Calculations on the reaction O-Ta(NMe2)4* + O3 → O-Ta(NMe2)3(NMeCH2-OOOH)* (oxidant's insertion; following O-H* + Ta(NMe2)5 → O-Ta(NMe2)4* + HNMe2; the grafted Ta is bonded to one O of the surface) on hydroxylated (101) surface of α-cristobalite SiO2, 4.9 OH nm⁻², all single silanols (periodic surface cell, 1.63 nm²) with r2SCAN+rVV10 (remark: not checked against measurements) yield a ΔE_rxn from the separated reactants to the product of -2.44 eV.
With rev-vdW-DF2, we obtain for the reaction CH* → C* + H* on Sc/Si-terminated ScSi(010) (axes c < a < b) (remark: not checked against measurements) a reaction energy E_rxn, non-interacting separate adsorbates of 0.51 eV.
With optB88-vdW//rev-vdW-DF2, we obtain for the dissociation step *CH2CNCH → *CH2CN + *CH on the (110) facet of CoSi2 terminated by both Co and Si (remark: not checked against measurements) a reaction energy E_rxn, non-interacting separate adsorbates of -0.16 eV.
With rev-vdW-DF2//r2SCAN+rVV10, we obtain for the reaction C2H5* + H* → C2H6(g) (recombinative desorption) at two top atoms that face each other across a trough (Al-C2H5 and As-H) on otherwise adsorbate-free AlAs(110) surface (periodic surface cell, 1.36 nm²) (remark: not checked against measurements) an energy of reaction to the separated products of -0.46 eV, a reaction energy to the adsorbed products, before desorption of -0.69 eV and a desorption energy of the gas-phase product of 0.23 eV.
With RPBE//rev-vdW-DF2, we obtain for the elementary step HCN* → CN* + H* on the Al/Cu-terminated θ-CuAl2(101) surface (remark: not checked against measurements) a reaction energy E_rxn, non-interacting separate adsorbates of 0.06 eV.
With RPBE//rev-vdW-DF2, we obtain for the reaction Mo(NH3)(PF3)4* → Mo(PF3)4* + NH3* on Mo/N-terminated β-Mo2N(001) (remark: this method puts whole depositions too far uphill; the program warned about an electronic state) a reaction energy E_rxn, non-interacting separate adsorbates of -1.46 eV.
Calculations on the etch step *RuCl + *Cl → RuCl2(g) (the Ru is an adatom, and takes Cl from the terrace) on RuAl(110) at a terrace Cl density of 6.0 per nm² (1.00 nm^2 surface supercell) with RPBE//r2SCAN+rVV10 (remark: not checked against measurements; its electronic state is in doubt; r2SCAN+rVV10's magnetism here may be an artefact) yield a reaction energy to the adsorbed products, before desorption of 0.22 eV and a reaction energy to the adsorbed product in its lowest form found of 0.05 eV.
Calculations on CO2 dissociation to CO + O on Ir(111) with 3.9 preadsorbed CO per nm² (cell cross-section 1.03 nm^2) with rev-vdW-DF2 (remark: not checked against measurements) yield a reaction energy E_rxn, non-interacting separate adsorbates of -0.52 eV.
With r2SCAN+rVV10//rev-vdW-DF2, we obtain for the reaction CH2CH* → CH2* + CH* on Rh(100) (remark: not checked against measurements) a reaction energy E_rxn, non-interacting separate adsorbates of -0.52 eV.
Calculations on the reaction SnH3* + H* → SnH2* + H2(g) (elimination from an adsorbed fragment; the group's H leaves with the other site's H) at two bonded surface atoms (Ge-SnH3 and Ge-H) on H-terminated Ge(110) except at the reaction site (periodic surface cell, 1.36 nm²) with HSE06-D3(BJ)//r2SCAN+rVV10 with a ωB97M-V cluster correction (remark: not checked against measurements) yield an energy of reaction to the separated products of 1.40 eV, a reaction energy to the adsorbed products, before desorption of 1.31 eV and a desorption energy of the gas-phase product of 0.09 eV.
With HSE06-D3(BJ)//r2SCAN+rVV10, we obtain for the etch step *GaF + *N + HF(g) + HF(g) → *GaF-F + *N-H + HF(g), where F is shared with Ga (HF splitting its H-F bond over GaF and N, with a second HF as the proton's relay) on GaN(0001) at θ(F) = 0.75 ML with respect to top-layer Ga (initial d(N–Ga) = 1.95, 1.97, 1.98, 1.99 Å at one N site, 1.05 nm² supercell) (remark: not checked against measurements; other bonds change too; the polar slab has an unscreened field) an energy of reaction between the separated reactants and the separated products of -0.64 eV.
With RPBE//r2SCAN+rVV10, we obtain for the etch step (*Si)GeF3 + HF(g) → *SiH + GeF4(g) (HF breaking the last Ge-Si back bond; once the site has reacted with 2 HF) on Si0.5Ge0.5(100)-(2×1), with one H on each dimer atom (at the Ge that starts bonded to F at 1.73, F at 1.75, F at 1.75 and Si at 2.39 Å, whose 2.39 Å bond breaks, 1.22 nm² cell) (remark: not checked against measurements; may include the relief of strain in an etched pit; one random arrangement of the alloy) a net energy change from isolated reactants to isolated products of -0.33 eV, a reaction energy from separated reactants to adsorbed products of -0.10 eV and a desorption energy E_des of the volatile product of -0.23 eV.
Calculations on the reaction of adsorbed TiCl4 with adsorbed SiCl3 to adsorbed TiCl3 and adsorbed SiCl4 on Si/Ti-terminated C54-TiSi2(131) (axes a < b < c) with RPBE//rev-vdW-DF2 (remark: this method puts whole depositions too far uphill) yield a reaction energy E_rxn, non-interacting separate adsorbates of 0.77 eV.
With rev-vdW-DF2, we obtain for CH2CHCH2(a) → CH2CCH2(a) + H(a) on the Pt(111) facet (remark: not checked against measurements) a reaction energy E_rxn, non-interacting separate adsorbates of 0.20 eV.
With r2SCAN on r2SCAN+rVV10 geometries, we obtain for the reaction Hf-O + HCl → Hf-Cl + H-O of one molecule with one Hf-O bond in Hf2Si2O5N2 glass (for cleavage of one typical 2.22 Å bond between the attacked Hf center with 4 O and 2 N ligands and a leaving O shared by 1 Si and 2 Hf at 93 and 135 degrees to that bond) (remark: the same calculation in r2SCAN+rVV10 missed its lab check on reaction energies; a learned potential made the glass; other bonds change too; the search is unsure in glasses with a metal; the molecule splits at another bond first) a ΔE_rxn (vs. free molecule + empty glass, negative = favourable) of 0.10 eV.
Calculations on the CH3OH* → CH3O* + H* step on a η2-CuAl(001) slab with Al/Cu termination, Miller indices referred to axes b < c < a with rev-vdW-DF2 (remark: not checked against measurements) yield a reaction energy E_rxn, non-interacting separate adsorbates of -0.80 eV.
With r2SCAN+rVV10, we obtain for the reaction Ta-N + HBr → Ta-Br + H-N of one molecule with one Ta-N bond in amorphous Ta3N5 (at one 2.18 Å bond picked as typical, with the attacked Ta bonded to 6 N, and the leaving N to 3 Ta at angles of 92° and 95° to the bond) (remark: this method missed its lab check on reaction energies; a learned potential made the glass; other bonds change too; the search is unsure in glasses with a metal; the molecule falls apart with no barrier; the attacked bond doesn't fully break; the energy may include a settling of the glass) a ΔE_rxn (vs. free molecule + empty glass, negative = favourable) of 2.13 eV.
Calculations on the reaction of adsorbed Zn(C2H5)2F with adsorbed WOF3 to form adsorbed WO(C2H5)F3 and Zn(C2H5)F on W(110) with RPBE//rev-vdW-DF2 (remark: this method puts whole depositions too far uphill; an adsorbate has partly split) yield a reaction energy E_rxn, non-interacting separate adsorbates of 0.19 eV.
With r2SCAN+rVV10//rev-vdW-DF2, we obtain for the reaction Al(C2H5)Cl* → AlCl* + C2H5* on Al-terminated D023-ZrAl3(110) (remark: this method puts whole depositions too far uphill) a reaction energy E_rxn, non-interacting separate adsorbates of 0.37 eV.
With rev-vdW-DF2 on r2SCAN+rVV10 geometries, we obtain for the reaction Si-H + CH3OH → Si-OCH3 + H2 of one molecule with one Si-H bond in hydrogenated amorphous silicon carbide (SiC:H) with 42% H (modelled as Si40C44H60) (at one 1.49 Å bond picked as typical, with the attacked Si bonded to 1 H and 3 C, and the leaving H to 1 Si) (remark: the same calculation in r2SCAN+rVV10 missed its lab check on reaction energies; the glass is a bond-switching model) an energy of reaction (referenced to the free gas and pristine glass, with the byproduct desorbed to the gas phase, negative when favorable) of -0.29 eV.
With optB88-vdW//rev-vdW-DF2, we obtain for the reaction Si2H6* → 2 SiH3* on Ru/Si-terminated CsCl-type RuSi(110) precovered with 12.3 F per nm² (cell cross-section 0.97 nm^2) (remark: not checked against measurements; the surface itself rearranges; the layer rearranges into a lower form than its reference; an adsorbed state may be short-lived; it may split as it lands; the layer has a lower arrangement that the search missed; may include a further rebuilding of the surface) a reaction energy E_rxn, non-interacting separate adsorbates of 0.24 eV.
With optB88-vdW//rev-vdW-DF2, we obtain for the dissociation of adsorbed SiH2Cl2 into adsorbed SiHCl2 and H on the Br-covered, Si-terminated TaSi2(10-12) surface (7.9 Br nm⁻²) (cell cross-section 1.53 nm^2) (remark: not checked against measurements; the surface itself rearranges; an adsorbed state may be short-lived; it may split as it lands; the layer rearranges into a higher form than its reference, and a lower one may exist; the layer has a lower arrangement that the search missed; may include a further rebuilding of the surface) a reaction energy E_rxn, non-interacting separate adsorbates of 0.58 eV.
Calculations on the etch step (*As)(*AsH)(*F)InF2 → the surface without it + InF3(g) (InF3 leaving; once the site has reacted with 3 HF) on InAs (110) surface, no adsorbates (1.57 nm^2 surface supercell) with RPBE//r2SCAN+rVV10 (remark: not checked against measurements; it's only for a move to another site) yield a reaction energy to the adsorbed products, before desorption of -0.24 eV.
With RPBE//rev-vdW-DF2, we obtain for the reaction HfCpCl3* + SiH3* → HfCpCl2* + SiH3Cl* on Si-terminated HfSi(210) (axes b < c < a) (remark: this method puts whole depositions too far uphill) a reaction energy E_rxn, non-interacting separate adsorbates of -0.10 eV.